Simulation summary

Q: What does DFT-HSE06 give for a (11-20)-oriented C4HfSi2Ta surface [P3m1] (6.5 Å thick film) (remark: doubtful: it includes the strain energy of another functional's geometry)?
A: The E_surf is 1.70 J m⁻².